Simulation summary

## N diffusion into the Pt(111) surface, weakest-bound atom of a 4.2 atoms/nm² N adlayer (2 per supercell), from its preferred adsorption site to its preferred subsurface site in the top 2.15 Å, others still adsorbed
RPBE + harmonic transition-state theory on rescaled rev-vdW-DF2 geometries and vibrations results
remark: not checked against measurements; metastable, as a structure with two adatoms bonded lies lower
decadic logarithm of the 200 °C rate coefficient in s⁻¹: 3.2
decadic logarithm of the 300 °C rate coefficient in s⁻¹: 4.9
decadic logarithm of the 400 °C rate coefficient in s⁻¹: 6.0